Q: What does r2SCAN+rVV10 give for BiY3S6 in P21/m, no. 11?
A: The shear elastic modulus is 41 GPa and the elastic modulus (E) is 105 GPa.

Task: estimate the DFT-r2SCAN result for Zr4AlCa4Ge7O28 in P1, no. 1.
Answer: incompressibility 123 GPa

Task: estimate the DFT-r2SCAN result for the (112) surface of ScPd5Ge in P4/mmm (remark: on (112), next to Pd).
Answer: r2SCAN E_act for H2S_ads dissociation 0.05 eV and H2S dissociation TS energy (r2SCAN) -0.72 eV

Q: What does DFT-HSE06 give for Sb4O16NP3 in Cm, no. 8?
A: The computed energy band gap is 3.9 eV.